According to r2SCAN meta-GGA, tetragonal Sr$_5$Si$_3$ (space group I4/mcm, No. 140) has a mean Bader basin volume (Sr) of 23.4 Å³ and a mean Bader basin volume (Si) of 47.2 Å³.

At the r²SCAN + spin-orbit coupling level, orthorhombic CaGa$_4$S$_7$ (space group Pmn2$_1$, No. 31) shows a valence spin splitting of 1 meV and a conduction spin splitting of 0.00 meV.

According to r2SCAN meta-GGA, orthorhombic La$_2$MgFe$_2$ (space group Cmmm, No. 65) has a field gradient Vzz (La) of 4.37 ×10²¹ V/m², a field gradient's asymmetry (La) of 0.77, a quadrupole coupling size (La) of 21.8 MHz, a highest NQR line (La) of 4.37 MHz, a field gradient Vzz (Mg) of -1.59 ×10²¹ V/m² and a field gradient's asymmetry (Mg) of 0.00.

At the r2SCAN meta-GGA level, monoclinic SrNiAu$_{11}$ (space group C2/m, No. 12) shows a mean Bader basin volume (Sr) of 17.7 Å³, a mean Bader basin volume (Ni) of 11.6 Å³ and a mean Bader basin volume (Au) of 19.5 Å³.